[PBE0-D3(BJ)//ωB97X-D3(BJ)] gaseous Sn(Me-amd)2, name: bis(N,N'-dimethylacetamidinato)tin (remark: not checked against measurements; the ion is at best metastable): anion vertical detachment energy (the anion is rearranged) = 1.63 eV
[PBE0-D3(BJ)//ωB97X-D3(BJ)] gaseous HfCl4(NCMe), name: (acetonitrile)tetrachlorohafnium (remark: not checked against measurements): anion vertical detachment energy (the anion is rearranged) = 3.62 eV